Relaxed structures from a DFT study of interstitial H near the interface of pseudomorphic In0.5Ga0.5P on GaAs(001)

They can include metastable forms and reference structures, such as a clean host or a free molecule. Learned potentials proposed many of the starting structures, and made any amorphous part.

A periodic cell (As48Ga76HIn20P48, charge -1), relaxed in r2SCAN:
193
Lattice="11.3359 0 0 0 11.3359 0 0 0 33.8213" pbc="T T T"
Ga 2.837 2.832 0.626
Ga 8.505 2.832 0.627
Ga 2.837 8.5 0.627
Ga 8.505 8.5 0.627
Ga 0.003 5.666 0.661
Ga 5.671 5.666 0.659
Ga 0.003 11.334 0.66
Ga 5.671 11.334 0.661
As 1.407 1.437 2.058
As 7.076 1.437 2.06
As 4.264 4.228 2.058
As 9.932 4.227 2.06
As 1.408 7.105 2.06
As 7.076 7.105 2.058
As 4.264 9.895 2.06
As 9.932 9.896 2.059
Ga 0.002 2.831 3.497
Ga 5.67 2.834 3.495
Ga 2.837 5.666 3.455
Ga 8.503 5.666 3.455
Ga 0.002 8.501 3.496
Ga 5.67 8.499 3.497
Ga 2.834 11.335 3.454
Ga 8.505 11.334 3.455
As 4.245 1.41 4.885
As 9.916 1.407 4.89
As 1.425 4.256 4.888
As 7.09 4.258 4.889
As 4.248 7.075 4.89
As 9.915 7.076 4.887
As 1.422 9.927 4.889
As 7.092 9.925 4.889
Ga 5.666 0.001 6.305
Ga 2.836 2.832 6.309
Ga 8.502 2.833 6.307
Ga 0.002 5.666 6.307
Ga 5.669 5.666 6.315
Ga 2.835 8.502 6.307
Ga 8.504 8.499 6.309
Ga 0.001 11.334 6.315
As 1.419 1.417 7.724
As 7.079 1.417 7.716
As 4.252 4.246 7.724
As 9.921 4.249 7.716
As 1.416 7.084 7.716
As 7.086 7.086 7.724
As 4.252 9.922 7.716
As 9.919 9.915 7.724
Ga 5.669 2.83 9.148
Ga 11.335 2.835 9.142
Ga 2.832 5.667 9.142
Ga 8.506 5.664 9.144
Ga 0.003 8.496 9.143
Ga 5.669 8.511 9.138
Ga 2.837 11.334 9.149
Ga 8.492 11.333 9.139
As 9.909 1.417 10.538
As 4.252 7.096 10.538
As 4.251 1.418 10.562
As 1.414 4.25 10.553
As 7.088 4.248 10.553
As 9.92 7.085 10.557
As 1.416 9.911 10.553
As 7.082 9.917 10.562
Ga 5.666 0 11.989
Ga 11.325 0.003 11.958
Ga 2.831 2.837 11.99
Ga 8.506 2.828 11.978
Ga 0 5.666 11.981
Ga 5.664 5.678 11.958
Ga 2.837 8.495 11.977
Ga 8.503 8.499 11.989
As 1.399 1.399 13.363
As 7.116 1.391 13.398
As 4.254 4.283 13.363
As 9.912 4.256 13.393
As 1.423 7.078 13.393
As 7.093 7.068 13.39
As 4.262 9.897 13.396
As 9.92 9.924 13.389
Ga 5.718 2.876 14.745
Ga 0.007 2.823 14.785
Ga 2.844 5.662 14.83
Ga 8.507 5.667 14.84
Ga 5.703 8.496 14.811
Ga 11.33 8.493 14.794
Ga 2.788 11.281 14.787
Ga 8.507 11.302 14.855
H 2.965 2.687 15.062
As 4.012 1.681 15.99
As 9.933 1.437 16.227
As 1.407 4.226 16.206
As 7.095 4.221 16.241
As 4.265 7.108 16.23
As 9.93 7.103 16.235
As 1.405 9.87 16.238
As 7.066 9.904 16.259
Ga 5.556 0.146 17.466
Ga 0.007 0 17.625
Ga 0.007 5.661 17.605
Ga 5.669 5.663 17.626
Ga 8.5 8.504 17.649
Ga 8.508 2.816 17.694
Ga 2.793 2.875 17.729
Ga 2.85 8.501 17.693
P 7.143 1.3 18.94
P 4.215 10.021 18.934
P 1.468 1.32 18.986
P 4.212 4.34 18.989
P 9.872 4.34 18.959
P 1.475 6.991 18.96
P 7.143 6.997 18.956
P 9.869 10.002 18.954
In 5.661 8.517 20.346
Ga 8.508 0.013 20.383
In 5.7 2.808 20.36
In 11.33 2.833 20.382
Ga 2.844 5.677 20.405
Ga 8.503 5.662 20.388
In 0.007 8.501 20.363
Ga 2.85 11.307 20.387
P 4.127 1.425 21.794
P 9.797 1.428 21.82
P 1.556 4.234 21.803
P 7.222 4.229 21.805
P 4.134 7.105 21.808
P 9.793 7.098 21.796
P 1.552 9.897 21.808
P 7.223 9.902 21.79
Ga 2.845 2.828 23.223
Ga 8.509 2.832 23.233
In 0.005 5.667 23.198
In 5.674 5.662 23.2
Ga 2.841 8.498 23.23
Ga 8.505 8.502 23.219
In 0.013 11.334 23.208
In 5.676 11.331 23.193
P 1.547 1.414 24.644
P 7.205 1.412 24.64
P 4.14 4.247 24.64
P 9.809 4.252 24.642
P 1.539 7.08 24.64
P 7.209 7.081 24.636
P 4.142 9.919 24.639
P 9.806 9.916 24.638
Ga 2.839 5.663 26.048
Ga 8.508 5.668 26.048
Ga 8.506 11.332 26.047
In 0.008 2.831 26.06
In 5.673 2.83 26.061
In 0.004 8.499 26.059
In 5.675 8.498 26.058
Ga 2.844 11.334 26.051
P 4.141 1.403 27.481
P 9.807 1.403 27.476
P 1.539 4.259 27.479
P 7.208 4.26 27.476
P 4.139 7.071 27.476
P 9.807 7.072 27.479
P 1.54 9.927 27.476
P 7.207 9.927 27.478
Ga 2.839 2.831 28.871
Ga 8.507 2.832 28.868
In 0.005 5.665 28.92
In 5.673 5.665 28.919
Ga 2.839 8.499 28.868
Ga 8.507 8.5 28.871
In 0.005 11.333 28.918
In 5.674 11.332 28.921
P 1.552 1.44 30.315
P 7.222 1.441 30.314
P 4.124 4.223 30.315
P 9.792 4.223 30.314
P 1.553 7.109 30.314
P 7.22 7.108 30.314
P 4.124 9.89 30.314
P 9.792 9.891 30.314
Ga 2.838 5.666 31.707
Ga 8.506 5.665 31.707
Ga 2.838 11.333 31.707
Ga 8.506 11.334 31.708
In 0.004 2.832 31.753
In 5.672 2.831 31.753
In 0.004 8.499 31.753
In 5.672 8.499 31.753
P 4.193 1.325 33.154
P 9.861 1.325 33.155
P 1.481 4.34 33.154
P 7.15 4.339 33.154
P 4.193 6.993 33.154
P 9.861 6.993 33.154
P 1.482 10.007 33.154
P 7.149 10.007 33.154

A periodic cell (As48Ga76HIn20P48, charge -1), relaxed in r2SCAN:
193
Lattice="11.3359 0 0 0 11.3359 0 0 0 33.8213" pbc="T T T"
Ga 2.828 2.836 0.627
Ga 8.496 2.836 0.628
Ga 2.828 8.504 0.628
Ga 8.496 8.504 0.627
Ga 5.662 0.002 0.662
Ga 11.33 0.002 0.66
Ga 5.662 5.67 0.66
Ga 11.33 5.67 0.662
As 1.4 1.44 2.058
As 7.068 1.441 2.061
As 4.257 4.231 2.058
As 9.924 4.231 2.061
As 1.4 7.109 2.061
As 7.068 7.109 2.059
As 4.256 9.899 2.061
As 9.925 9.899 2.059
Ga 2.828 0.003 3.456
Ga 8.498 0.002 3.455
Ga 5.663 2.837 3.498
Ga 11.331 2.835 3.496
Ga 2.83 5.67 3.454
Ga 8.496 5.671 3.456
Ga 5.663 8.504 3.497
Ga 11.331 8.505 3.498
As 4.24 1.413 4.889
As 9.911 1.41 4.89
As 1.419 4.259 4.886
As 7.085 4.262 4.891
As 4.242 7.078 4.89
As 9.909 7.08 4.89
As 1.417 9.93 4.891
As 7.085 9.929 4.888
Ga 5.663 0.003 6.308
Ga 11.332 0.003 6.316
Ga 2.829 2.837 6.31
Ga 8.499 2.836 6.308
Ga 5.664 5.67 6.316
Ga 11.334 5.668 6.306
Ga 2.83 8.503 6.308
Ga 8.497 8.505 6.309
As 1.412 1.423 7.725
As 7.08 1.42 7.717
As 4.246 4.252 7.725
As 9.921 4.252 7.717
As 1.412 7.083 7.717
As 7.081 7.09 7.724
As 4.249 9.921 7.717
As 9.914 9.919 7.724
Ga 2.833 0.002 9.143
Ga 8.495 0.005 9.145
Ga 5.666 2.834 9.143
Ga 11.331 2.839 9.149
Ga 2.828 5.671 9.15
Ga 8.509 5.672 9.139
Ga 5.662 8.508 9.144
Ga 11.331 8.494 9.139
As 7.092 4.252 10.539
As 1.412 9.909 10.538
As 4.25 1.419 10.554
As 9.912 1.421 10.554
As 1.413 4.251 10.563
As 4.249 7.094 10.553
As 9.918 7.088 10.562
As 7.081 9.919 10.558
Ga 5.665 0.003 11.981
Ga 2.834 2.833 11.991
Ga 8.495 2.841 11.979
Ga 5.676 5.666 11.958
Ga 11.334 5.669 11.99
Ga 2.827 8.51 11.978
Ga 8.498 8.506 11.989
Ga 0.001 11.327 11.959
As 1.411 1.386 13.364
As 7.089 1.413 13.394
As 4.266 4.27 13.363
As 9.885 4.278 13.399
As 1.402 7.107 13.397
As 7.081 7.081 13.39
As 4.242 9.927 13.394
As 9.908 9.937 13.391
Ga 11.282 2.793 14.746
Ga 2.82 0.007 14.831
Ga 8.493 0.002 14.84
Ga 5.657 2.845 14.786
Ga 2.876 5.724 14.788
Ga 5.671 8.512 14.794
Ga 11.298 8.508 14.812
Ga 8.493 5.703 14.856
H 2.7 2.982 15.063
As 1.652 3.988 15.991
As 4.258 1.442 16.206
As 9.906 1.447 16.242
As 7.068 4.231 16.228
As 4.26 7.134 16.239
As 1.4 9.897 16.23
As 7.07 9.901 16.236
As 9.935 7.1 16.26
Ga 0.11 5.523 17.466
Ga 5.659 0.008 17.605
Ga 11.332 0.005 17.627
Ga 5.658 5.668 17.626
Ga 2.87 2.793 17.73
Ga 8.493 2.852 17.695
Ga 2.815 8.503 17.694
Ga 8.501 8.501 17.65
P 9.859 4.368 18.94
P 1.451 6.983 18.936
P 1.454 1.327 18.99
P 7.129 1.328 18.96
P 4.197 4.348 18.986
P 7.133 7.002 18.955
P 4.191 10.014 18.96
P 9.858 10.007 18.956
In 0.004 8.487 20.347
Ga 8.498 0.005 20.389
In 5.671 2.835 20.382
In 11.301 2.86 20.361
Ga 2.815 5.697 20.389
Ga 8.494 5.654 20.383
In 5.658 8.502 20.363
Ga 2.822 11.326 20.406
P 4.11 1.434 21.804
P 9.779 1.438 21.806
P 1.538 4.242 21.794
P 7.205 4.24 21.82
P 4.114 7.107 21.808
P 9.778 7.102 21.791
P 1.532 9.899 21.809
P 7.209 9.906 21.797
In 5.661 0.001 23.199
In 11.328 0.005 23.201
Ga 2.821 2.841 23.224
Ga 8.492 2.836 23.234
In 5.653 5.67 23.208
In 11.325 5.673 23.194
Ga 2.824 8.506 23.23
Ga 8.497 8.502 23.22
P 1.525 1.421 24.642
P 7.192 1.416 24.643
P 4.119 4.254 24.645
P 9.796 4.256 24.64
P 1.523 7.085 24.64
P 7.196 7.088 24.638
P 4.126 9.923 24.641
P 9.793 9.922 24.637
Ga 2.827 0.005 26.049
Ga 8.493 0 26.049
Ga 8.495 5.672 26.047
In 5.657 2.837 26.06
In 11.328 2.838 26.062
Ga 2.821 5.67 26.051
In 5.662 8.504 26.06
In 11.326 8.505 26.059
P 4.126 1.409 27.48
P 9.793 1.408 27.477
P 1.524 4.265 27.482
P 7.194 4.265 27.476
P 4.125 7.076 27.477
P 9.794 7.077 27.478
P 1.526 9.933 27.476
P 7.194 9.932 27.48
In 5.66 0.002 28.921
In 11.328 0.003 28.919
Ga 2.826 2.837 28.872
Ga 8.494 2.836 28.869
In 5.66 5.67 28.919
In 11.327 5.672 28.922
Ga 2.826 8.505 28.869
Ga 8.494 8.504 28.871
P 1.54 1.445 30.316
P 7.209 1.445 30.315
P 4.113 4.228 30.315
P 9.779 4.227 30.315
P 1.541 7.114 30.315
P 7.209 7.112 30.315
P 4.112 9.895 30.315
P 9.78 9.896 30.315
Ga 2.827 0.002 31.708
Ga 8.495 0.003 31.708
Ga 2.827 5.671 31.708
Ga 8.495 5.67 31.708
In 5.661 2.836 31.754
In 11.329 2.837 31.754
In 5.661 8.504 31.754
In 11.329 8.504 31.754
P 4.183 1.329 33.155
P 9.851 1.329 33.155
P 1.472 4.344 33.155
P 7.14 4.343 33.155
P 4.183 6.997 33.155
P 9.851 6.997 33.155
P 1.472 10.011 33.155
P 7.14 10.011 33.155

A periodic cell (As48Ga76HIn20P48, net moment 1 μB), relaxed in r2SCAN:
193
Lattice="11.3359 0 0 0 11.3359 0 0 0 33.8213" pbc="T T T"
Ga 2.833 2.833 0.62
Ga 8.501 2.833 0.622
Ga 2.833 8.501 0.622
Ga 8.501 8.501 0.621
Ga -0.001 -0.001 0.654
Ga 5.667 -0.001 0.655
Ga -0.001 5.667 0.655
Ga 5.667 5.667 0.655
As 1.405 1.438 2.053
As 7.073 1.438 2.055
As 4.261 4.228 2.054
As 9.929 4.229 2.055
As 1.405 7.106 2.055
As 7.073 7.106 2.054
As 4.262 9.897 2.055
As 9.93 9.897 2.054
Ga 2.833 0.001 3.446
Ga 8.502 0 3.447
Ga 2.834 5.667 3.447
Ga 8.502 5.67 3.447
Ga 0.001 2.834 3.487
Ga 5.667 2.835 3.489
Ga 0 8.502 3.489
Ga 5.669 8.502 3.489
As 4.245 1.409 4.883
As 9.915 1.409 4.883
As 1.422 4.258 4.883
As 7.089 4.261 4.882
As 4.247 7.077 4.883
As 9.914 7.079 4.885
As 1.422 9.929 4.883
As 7.091 9.927 4.885
Ga -0.001 0 6.302
Ga 5.669 0.002 6.3
Ga 2.833 2.833 6.297
Ga 8.503 2.837 6.293
Ga 0.002 5.67 6.3
Ga 5.67 5.67 6.302
Ga 2.836 8.504 6.293
Ga 8.504 8.504 6.302
As 1.415 1.418 7.716
As 7.09 1.42 7.71
As 4.251 4.25 7.713
As 9.918 4.254 7.712
As 1.417 7.093 7.71
As 7.086 7.088 7.719
As 4.255 9.916 7.712
As 9.921 9.92 7.722
Ga 8.504 0.004 9.137
Ga 5.676 2.837 9.122
Ga 11.328 2.834 9.125
Ga 2.836 5.677 9.122
Ga 8.506 5.672 9.135
Ga 0.004 8.505 9.137
Ga 5.671 8.506 9.135
Ga 2.833 11.329 9.126
As 4.264 1.409 10.528
As 1.405 4.263 10.528
As 7.083 4.254 10.546
As 4.256 7.086 10.546
As 9.921 1.426 10.556
As 9.922 7.091 10.555
As 1.424 9.919 10.557
As 7.088 9.92 10.555
Ga 2.877 2.878 11.9
Ga 0.019 0.02 11.98
Ga 8.486 2.831 11.965
Ga 5.684 5.685 11.967
Ga 11.334 5.668 11.971
Ga 2.831 8.487 11.965
Ga 8.513 8.513 11.977
Ga 5.667 11.334 11.971
As 7.085 1.405 13.39
As 4.265 4.279 13.37
As 9.883 4.27 13.377
As 1.418 7.072 13.39
As 7.101 7.087 13.392
As 4.256 9.897 13.379
As 9.924 9.938 13.398
As 1.581 1.567 13.55
H 2.497 2.486 14.523
Ga 5.655 2.827 14.783
Ga 11.252 2.875 14.829
Ga 2.827 5.656 14.826
Ga 8.486 5.669 14.836
Ga 5.669 8.486 14.792
Ga 11.324 8.488 14.788
Ga 8.488 11.324 14.832
Ga 2.875 11.249 14.877
As 4.276 1.418 16.239
As 9.902 1.425 16.241
As 1.383 4.241 16.239
As 7.062 4.22 16.225
As 4.254 7.097 16.225
As 9.922 7.1 16.23
As 1.39 9.865 16.243
As 7.065 9.888 16.231
Ga 5.66 5.66 17.628
Ga 11.332 5.678 17.644
Ga 5.678 11.332 17.645
Ga 11.331 11.331 17.632
Ga 2.824 2.824 17.651
Ga 8.486 2.832 17.674
Ga 2.833 8.485 17.676
Ga 8.496 8.497 17.662
P 1.468 1.327 18.954
P 7.139 1.328 18.974
P 4.186 4.327 18.951
P 9.856 4.335 18.959
P 1.468 6.999 18.974
P 7.134 6.994 18.954
P 4.194 9.997 18.959
P 9.857 9.999 18.957
In 5.657 2.831 20.375
In 11.33 2.83 20.37
Ga 2.83 5.658 20.396
Ga 8.494 5.664 20.394
In 5.664 8.494 20.374
In 11.329 8.503 20.38
Ga 2.83 11.329 20.392
Ga 8.503 11.331 20.401
P 4.113 1.425 21.799
P 9.788 1.427 21.801
P 1.542 4.229 21.799
P 7.209 4.233 21.799
P 4.117 7.091 21.799
P 9.781 7.095 21.799
P 1.544 9.904 21.801
P 7.212 9.899 21.799
Ga 2.829 2.828 23.23
Ga 8.497 2.83 23.228
In 5.664 5.664 23.209
In 11.332 5.664 23.204
Ga 2.831 8.497 23.228
Ga 8.497 8.497 23.231
In 5.664 11.331 23.205
In 11.334 11.334 23.21
P 1.531 1.414 24.64
P 7.198 1.413 24.634
P 4.129 4.246 24.636
P 9.797 4.247 24.635
P 1.53 7.081 24.634
P 7.198 7.081 24.637
P 4.13 9.914 24.635
P 9.798 9.915 24.636
Ga 2.83 5.664 26.049
Ga 8.499 5.664 26.049
Ga 8.498 11.333 26.049
In 5.665 2.83 26.063
In 11.332 2.832 26.064
In 5.665 8.499 26.064
In 11.333 8.498 26.063
Ga 2.832 11.332 26.05
P 4.131 1.401 27.474
P 9.798 1.402 27.473
P 1.531 4.261 27.474
P 7.199 4.26 27.473
P 4.13 7.069 27.473
P 9.799 7.069 27.473
P 1.531 9.927 27.473
P 7.199 9.928 27.473
Ga 2.831 2.831 28.869
Ga 8.499 2.831 28.869
In 5.665 5.666 28.92
In 11.333 5.666 28.921
Ga 2.831 8.499 28.869
Ga 8.499 8.499 28.869
In 5.666 11.333 28.921
In 11.333 11.333 28.919
P 1.546 1.441 30.31
P 7.214 1.441 30.31
P 4.117 4.222 30.31
P 9.785 4.222 30.31
P 1.546 7.109 30.31
P 7.214 7.109 30.31
P 4.117 9.89 30.31
P 9.785 9.89 30.31
Ga 2.832 5.667 31.704
Ga 8.5 5.666 31.704
Ga 2.832 11.334 31.704
Ga 8.5 11.335 31.704
In 5.666 2.833 31.75
In 11.334 2.833 31.75
In 5.666 8.5 31.751
In 11.334 8.501 31.751
P 4.188 1.325 33.15
P 1.477 4.34 33.15
P 9.856 1.325 33.15
P 7.145 4.34 33.15
P 4.188 6.993 33.15
P 9.856 6.993 33.15
P 1.477 10.008 33.15
P 7.145 10.008 33.15

A periodic cell (As48Ga76HIn20P48, net moment 1 μB), relaxed in r2SCAN:
193
Lattice="11.3359 0 0 0 11.3359 0 0 0 33.8213" pbc="T T T"
Ga 2.836 2.833 0.625
Ga 8.504 2.833 0.625
Ga 2.836 8.501 0.625
Ga 8.504 8.501 0.625
Ga 0.002 -0.001 0.658
Ga 5.67 -0.001 0.659
Ga 0.002 5.667 0.659
Ga 5.67 5.668 0.658
As 1.407 1.437 2.057
As 7.077 1.437 2.058
As 4.265 4.229 2.057
As 9.932 4.228 2.058
As 1.409 7.105 2.058
As 7.076 7.105 2.058
As 4.264 9.896 2.058
As 9.932 9.896 2.057
Ga 8.504 5.666 3.45
Ga 2.835 11.334 3.449
Ga 0.003 2.832 3.493
Ga 5.671 2.833 3.491
Ga 2.837 5.666 3.451
Ga 0.002 8.501 3.492
Ga 5.67 8.5 3.493
Ga 8.505 11.334 3.451
As 4.248 1.408 4.883
As 9.917 1.406 4.888
As 1.425 4.256 4.887
As 7.093 4.257 4.887
As 4.249 7.074 4.888
As 9.917 7.075 4.885
As 1.424 9.924 4.887
As 7.093 9.925 4.886
Ga 5.668 0 6.299
Ga 2.838 2.83 6.301
Ga 8.505 2.832 6.301
Ga 0.003 5.665 6.302
Ga 5.671 5.665 6.306
Ga 2.836 8.499 6.301
Ga 8.505 8.499 6.3
Ga 0.003 11.333 6.306
As 1.422 1.414 7.719
As 7.083 1.416 7.714
As 4.256 4.244 7.719
As 9.925 4.247 7.717
As 1.419 7.081 7.717
As 7.089 7.084 7.719
As 4.254 9.918 7.714
As 9.922 9.913 7.719
Ga 0.007 2.832 9.133
Ga 5.673 2.83 9.137
Ga 2.835 5.66 9.133
Ga 8.508 5.665 9.135
Ga 0.003 8.495 9.134
Ga 5.672 8.505 9.128
Ga 2.838 11.33 9.137
Ga 8.498 11.332 9.128
As 9.916 1.417 10.535
As 4.254 7.089 10.535
As 1.417 9.91 10.55
As 4.256 1.415 10.553
As 1.422 4.242 10.556
As 7.091 4.248 10.55
As 9.924 7.082 10.554
As 7.087 9.913 10.552
Ga 5.67 5.68 11.949
Ga 11.323 11.333 11.947
Ga 2.842 2.826 11.981
Ga 8.516 2.834 11.964
Ga 0.005 5.662 11.97
Ga 2.833 8.486 11.963
Ga 8.505 8.498 11.973
Ga 5.67 11.332 11.967
As 1.407 1.386 13.366
As 7.12 1.392 13.377
As 4.269 4.273 13.368
As 9.925 4.251 13.392
As 1.429 7.065 13.392
As 7.097 7.068 13.384
As 4.261 9.896 13.376
As 9.922 9.919 13.383
Ga 5.744 2.869 14.741
Ga 0.016 2.824 14.789
Ga 2.844 5.653 14.833
Ga 8.512 5.666 14.826
Ga 5.68 8.486 14.787
Ga 11.334 8.488 14.781
Ga 2.792 11.256 14.781
Ga 8.519 11.324 14.831
H 3.126 2.542 15.17
As 4.096 1.594 16.062
As 9.935 1.44 16.224
As 1.391 4.242 16.24
As 7.093 4.235 16.235
As 4.263 7.105 16.225
As 9.922 7.114 16.225
As 1.393 9.873 16.235
As 7.072 9.899 16.218
Ga 5.668 0.011 17.613
Ga 11.334 0.001 17.627
Ga 5.667 5.67 17.626
Ga 11.323 5.683 17.624
Ga 8.513 2.833 17.67
Ga 2.789 2.876 17.741
Ga 2.835 8.493 17.67
Ga 8.497 8.508 17.659
P 4.187 10.013 18.948
P 1.458 1.325 18.98
P 7.144 1.336 18.955
P 4.205 4.35 18.981
P 9.863 4.343 18.96
P 1.468 7.001 18.96
P 7.138 7.005 18.954
P 9.86 10.007 18.954
Ga 8.504 0.006 20.395
In 5.676 2.831 20.381
In 11.325 2.842 20.387
Ga 2.832 5.681 20.407
Ga 8.498 5.672 20.394
In 5.664 8.512 20.366
In 11.334 8.507 20.373
Ga 2.834 11.332 20.404
P 4.12 1.432 21.801
P 9.785 1.434 21.81
P 1.548 4.241 21.803
P 7.217 4.241 21.804
P 4.121 7.11 21.804
P 9.787 7.102 21.798
P 1.545 9.905 21.805
P 7.214 9.909 21.795
In 0.001 0.004 23.212
In 5.669 0.002 23.209
Ga 2.835 2.837 23.233
Ga 8.501 2.838 23.237
In 5.667 5.673 23.208
In 11.334 5.673 23.209
Ga 2.833 8.506 23.236
Ga 8.5 8.505 23.228
P 1.536 1.421 24.64
P 7.2 1.42 24.64
P 4.134 4.254 24.638
P 9.803 4.254 24.64
P 1.533 7.088 24.639
P 7.202 7.089 24.637
P 4.135 9.922 24.64
P 9.8 9.921 24.637
Ga 2.835 0.003 26.054
Ga 8.502 0.002 26.052
In 0.001 2.837 26.067
In 5.667 2.837 26.067
Ga 2.834 5.67 26.052
Ga 8.502 5.672 26.052
In 5.669 8.504 26.066
In 11.335 8.505 26.066
P 4.135 1.407 27.478
P 9.802 1.406 27.476
P 1.535 4.265 27.477
P 7.203 4.265 27.476
P 4.135 7.074 27.476
P 9.802 7.075 27.477
P 1.535 9.933 27.476
P 7.203 9.932 27.477
In 0.001 0.001 28.923
In 5.669 0.001 28.924
Ga 2.835 2.835 28.873
Ga 8.503 2.835 28.871
In 0.001 5.67 28.923
In 5.669 5.669 28.923
Ga 2.835 8.503 28.871
Ga 8.503 8.503 28.872
P 1.55 1.444 30.314
P 7.218 1.444 30.313
P 4.121 4.225 30.314
P 9.789 4.225 30.313
P 1.55 7.112 30.313
P 7.218 7.112 30.313
P 4.121 9.893 30.313
P 9.789 9.893 30.313
Ga 2.835 0 31.708
Ga 8.503 0 31.708
Ga 2.835 5.668 31.708
Ga 8.503 5.668 31.708
In 0.001 2.834 31.754
In 5.669 2.834 31.754
In 0.001 8.502 31.754
In 5.669 8.502 31.754
P 4.191 1.326 33.154
P 9.859 1.326 33.153
P 1.48 4.341 33.154
P 7.149 4.341 33.154
P 4.191 6.994 33.153
P 9.86 6.994 33.154
P 1.48 10.009 33.154
P 7.148 10.009 33.153

A periodic cell (As48Ga76HIn20P48, net moment 1 μB), relaxed in r2SCAN:
193
Lattice="11.3359 0 0 0 11.3359 0 0 0 33.8213" pbc="T T T"
Ga 2.834 2.832 0.625
Ga 8.502 2.832 0.625
Ga 2.835 8.499 0.625
Ga 8.502 8.5 0.625
Ga 0.001 5.666 0.659
Ga 5.669 5.666 0.658
Ga 0.001 11.334 0.658
Ga 5.669 11.334 0.659
As 1.407 1.435 2.058
As 7.076 1.435 2.059
As 4.264 4.226 2.057
As 9.932 4.226 2.059
As 1.408 7.103 2.059
As 7.075 7.104 2.058
As 4.264 9.894 2.059
As 9.932 9.894 2.058
Ga 0.002 2.83 3.494
Ga 5.67 2.831 3.493
Ga 2.837 5.663 3.452
Ga 8.504 5.665 3.452
Ga 0.002 8.498 3.493
Ga 5.67 8.499 3.494
Ga 2.836 11.332 3.452
Ga 8.504 11.332 3.452
As 4.249 1.405 4.888
As 9.918 1.404 4.889
As 1.426 4.253 4.889
As 7.092 4.255 4.888
As 4.25 7.071 4.889
As 9.917 7.073 4.889
As 1.425 9.922 4.889
As 7.094 9.922 4.889
Ga 2.837 2.827 6.305
Ga 8.504 2.829 6.302
Ga 0.005 5.664 6.305
Ga 5.674 5.664 6.309
Ga 2.837 8.495 6.302
Ga 8.506 8.497 6.305
Ga 0.003 11.33 6.308
Ga 5.671 11.332 6.305
As 1.422 1.408 7.725
As 7.089 1.413 7.721
As 4.255 4.245 7.72
As 9.926 4.243 7.717
As 1.419 7.082 7.722
As 7.093 7.08 7.725
As 4.257 9.91 7.717
As 9.924 9.911 7.724
Ga 0.001 2.826 9.135
Ga 5.671 2.83 9.133
Ga 2.838 5.662 9.138
Ga 8.519 5.663 9.14
Ga 0.005 8.496 9.143
Ga 5.675 8.499 9.135
Ga 2.838 11.318 9.14
Ga 8.506 11.33 9.139
As 4.259 1.405 10.545
As 1.413 4.245 10.549
As 7.096 4.24 10.546
As 4.254 7.089 10.549
As 9.925 1.411 10.555
As 9.934 7.079 10.566
As 1.422 9.901 10.566
As 7.09 9.91 10.555
Ga 2.821 2.812 11.947
Ga 5.688 5.679 11.944
Ga 8.505 2.825 11.972
Ga 0.02 5.665 11.99
Ga 2.836 8.48 11.993
Ga 8.51 8.497 11.976
Ga 0.004 11.326 11.972
Ga 5.676 11.331 11.969
As 4.273 4.23 13.321
As 1.42 1.406 13.39
As 7.105 1.392 13.388
As 9.908 4.259 13.385
As 1.468 7.03 13.432
As 7.091 7.077 13.39
As 4.245 9.932 13.385
As 9.932 9.908 13.394
Ga 2.835 0.001 14.833
Ga 5.672 2.829 14.769
Ga 11.313 2.822 14.776
Ga 8.5 5.666 14.832
Ga 0.022 8.479 14.789
Ga 5.678 8.523 14.776
Ga 8.514 11.322 14.828
Ga 2.916 5.584 14.924
H 4.015 4.498 15.842
As 9.919 1.439 16.227
As 4.255 1.451 16.217
As 1.338 4.214 16.247
As 7.061 4.235 16.217
As 9.919 7.116 16.224
As 4.275 7.174 16.247
As 1.395 9.907 16.224
As 7.072 9.907 16.228
Ga 5.658 0.013 17.622
Ga 11.328 0.006 17.63
Ga 5.658 5.686 17.622
Ga 11.304 5.683 17.641
Ga 2.814 2.842 17.656
Ga 8.489 2.843 17.656
Ga 2.819 8.534 17.675
Ga 8.495 8.508 17.664
P 4.183 4.346 18.945
P 1.467 1.331 18.959
P 7.132 1.34 18.951
P 9.847 4.338 18.962
P 1.465 7.008 18.951
P 7.141 7.004 18.958
P 4.193 10.02 18.963
P 9.856 10.009 18.955
Ga 2.827 0.008 20.399
Ga 8.494 0.007 20.389
In 5.656 2.845 20.364
In 11.33 2.836 20.37
Ga 2.827 5.673 20.388
Ga 8.493 5.673 20.4
In 5.665 8.507 20.369
In 11.329 8.507 20.372
P 4.116 1.441 21.797
P 9.781 1.435 21.796
P 1.541 4.242 21.794
P 7.205 4.24 21.798
P 4.114 7.105 21.794
P 9.784 7.104 21.799
P 1.542 9.908 21.799
P 7.21 9.911 21.796
In 5.662 0.006 23.203
In 11.329 0.005 23.204
Ga 2.828 2.841 23.227
Ga 8.494 2.838 23.227
In 5.66 5.673 23.205
In 11.332 5.672 23.205
Ga 2.829 8.505 23.228
Ga 8.497 8.507 23.228
P 1.529 1.421 24.633
P 7.197 1.42 24.635
P 4.128 4.255 24.636
P 9.796 4.253 24.633
P 1.531 7.088 24.635
P 7.197 7.089 24.634
P 4.13 9.922 24.633
P 9.797 9.922 24.635
Ga 2.83 0.003 26.047
Ga 8.498 0.003 26.049
Ga 8.497 5.671 26.047
In 5.663 2.837 26.062
In 11.331 2.837 26.062
Ga 2.83 5.671 26.05
In 5.664 8.506 26.062
In 11.332 8.505 26.062
P 4.13 1.406 27.473
P 9.799 1.406 27.473
P 1.53 4.264 27.474
P 7.199 4.265 27.473
P 4.131 7.075 27.474
P 9.799 7.074 27.473
P 1.531 9.933 27.473
P 7.199 9.933 27.474
In 5.665 0.002 28.92
In 11.333 0.001 28.92
Ga 2.831 2.835 28.869
Ga 8.499 2.835 28.869
In 5.666 5.67 28.921
In 11.333 5.669 28.921
Ga 2.831 8.503 28.869
Ga 8.499 8.503 28.869
P 1.547 1.443 30.312
P 7.215 1.443 30.311
P 4.118 4.224 30.311
P 9.786 4.224 30.311
P 1.547 7.111 30.311
P 7.215 7.111 30.312
P 4.118 9.893 30.311
P 9.786 9.892 30.311
Ga 2.833 -0.001 31.707
Ga 8.501 -0.001 31.706
Ga 2.833 5.667 31.706
Ga 8.501 5.667 31.707
In 5.667 2.834 31.752
In 11.335 2.834 31.752
In -0.001 8.502 31.753
In 5.667 8.502 31.752
P 4.19 1.325 33.153
P 9.858 1.325 33.153
P 1.478 4.34 33.153
P 7.147 4.339 33.153
P 4.19 6.993 33.153
P 9.858 6.993 33.153
P 1.479 10.007 33.153
P 7.147 10.008 33.153
